DFT results

Crystal; Space group; Method; Remark; Formation energy from the elements [eV/atom]; lab value
NbTaTi₆Si₈; Pmm2; TPSS; doubtful: it includes the strain energy of another functional's geometry; -0.53; -
IrPdSi₂; Pmn2₁; r2SCAN+rVV10; doubtful: it includes the strain energy of another functional's geometry; -0.67; -
monoclinic CoGe; C2/m; DFT (PBEsol); doubtful: it includes the strain energy of another functional's geometry; -0.22; -
Pb₄SSeTe₂; Pm; rSCAN; doubtful: it includes the strain energy of another functional's geometry; -0.56; -
GaAl2As2Sb; Imm2; SCAN; doubtful: it includes the strain energy of another functional's geometry; -0.41; -
Ag₃Zn₃Ge₂; Pmm2; DFT (r2SCAN); -; 0.17; -
Mo₂TiN₃; P2/m; DFT (PBEsol); -; -1.08; -
Cs₂AgAlI₆; P4/mmm; PET-OMAD-S (machine-learned potential); -; -1.01; -
Ru₄HfTiSi₄; P4/mmm; BLYP; -; -0.48; -
BN; Fm-3m; DFT (LDA); doubtful: it includes the strain energy of another functional's geometry; 0.11; BN (phase not stated): formation enthalpy -254.4 kJ/mol (298 K)
V4Co6BGe6; P-31m; DFT (PBE); -; -0.15; -
Ti₅Al₂C₃ MAX phase; -; DFT (PBE); -; -0.79; -
Li2AgBr3; C2/m; DFT (PBE); -; -1.19; -
ordered Sn₀.₂Si₀.₃Ge₀.₅; I-4m2; rev-vdW-DF2; -; 0.09; -
SrAl₂HfO₆; P4/mmm; DFT (PBEsol); doubtful: it includes the strain energy of another functional's geometry; -3.21; -
Ag₂Hf₂O₅; P4/mmm; RPBE; doubtful: it includes the strain energy of another functional's geometry; -1.93; -
Mg₆ZnO₇; R-3m; r2SCAN+D3(BJ)-ATM; doubtful: it includes the strain energy of another functional's geometry; -2.81; -
La2RuAlO6; P4/mmm; DFT (r2SCAN); -; -2.99; -
CoPdSi2; P21; DFT (PBE); doubtful: it includes the strain energy of another functional's geometry; -0.38; -
AlBAsSb; Pmm2; PET-OMat-S (machine-learned potential); -; 0.16; -
ZrNbN₂; P4/mmm; RPBE; -; -1.38; -
V6SiAs; Pm-3; DFT (r2SCAN); doubtful: it includes the strain energy of another functional's geometry; -0.52; -
Ga₅NSb₄; I-4; PET-MAD-S 1.6 (machine-learned potential); -; -0.15; -
TiCoNiSi₆; P3m1; DFT (LDA); doubtful: it includes the strain energy of another functional's geometry; -0.47; -